Calculated properties

Crystal, Space group, Case, Theory, Remark, Result
Ti3Se, I-4, "(110) surface, 14.2 Å film", PBEsol, -, E_vac − E_F 3.28 eV
MnFe3PtPd, Pmm2, "(110) surface, 8.5 Å film", PET-OMat-S (machine-learned potential), -, surface energy 1.88 J/m2
Ag3InTiSe4, P-43m, -, r2SCAN, -, computed bandgap energy 1.48 eV
Na3VBr6 (sodium vanadium bromide), C2, "neutral missing bromine atom (site 2 of 3), 30-atom cell, from the pure elements", PBEsol, -, formation energy E_f 1.92 eV
Mg-Ti-Au-Ag compound MgTiAuAg, F-43m, "substitutional lithium on the silver site, 1 in 8", r2SCAN, -, substitution energy E_sub -0.05 eV
Ti-Ni-Cu compound TiNi2Cu, P4/mmm, "neutral nickel antisite on the copper site, 32-atom cell, from the pure elements", AM05, doubtful: it includes the strain energy of another functional's geometry, formation energy E_f -0.12 eV
Rh-Ni compound Rh4Ni, I4/mmm, -, PET-OMat-S (machine-learned potential), -, formation energy from the elements 0.03 eV atom⁻¹
CaPdF4 (calcium palladium fluoride), I4/mcm, "substitutional scandium on the calcium site, 1 in 4", r²SCAN+rVV10, -, substitution energy E_sub -0.49 eV
BeZnGe2As4, I-4, -, PBEsol, -, bulk elastic modulus 72 GPa
RhPtCu2, P4/mmm, "neutral Pt vacancy, 32-atom cell", BEEF-vdW, -, electronic DOS in a window of about ±0.4 eV centered on the Fermi energy 1.331 states/eV per atom
In6P3AsSb2, Pm, "neutral missing phosphorus atom (site 3 of 3), 24-atom cell, from the pure elements", r2SCAN, -, formation energy E_f 2.38 eV
HP-Bi2O3, P31c, "Si substituting for Bi (3-fold site), 1 in 16", r2SCAN, -, unit-cell parameter a 7.788 Å; lattice constant c 6.305 Å; ⟨d⟩ from the doped site to its 3 NNs 1.577 Å; volume change per atom 3.199 %
Ti-W compound Ti3W, Cmcm, "(001) slab, 6.6 Å film", HSE06, -, computed bandgap energy 0.00 eV
Ta-Mo compound Ta3Mo, Imma, "(110) slab, 7.9 Å film", r2SCAN, -, electronic DOS in a window of about ±0.2 eV centered on the Fermi energy 1.041 states/eV per atom
YSnF7 (yttrium tin fluoride), P21, -, HSE06, -, computed largest E_g near the Fermi energy 7.496 eV; computed E_LUMO − E_HOMO 7.496 eV
CeSbTe(101) slab, P4/nmm, 7.8 Å film, PBEsol+SOC, -, E_vac − E_F 4.42 eV